First-principles data

With r²SCAN on HSE06 geometries, we obtain for a N vacancy paired with B-site Si in h-BN (space group #194) (at the measured lattice, charge -1, spin 1/2, about C2 symmetry, nucleus: B with 3 N at 1.45 to 1.48 Å, 3.58 Å from the atom with the most spin) (remark: in a test radical the isotropic part was over 25% off the all-electron value) an a_iso(¹¹B) of 1.45 MHz and a dipolar hyperfine coupling T of ¹¹B (A∥ = a_iso + 2T) of 1.13 MHz.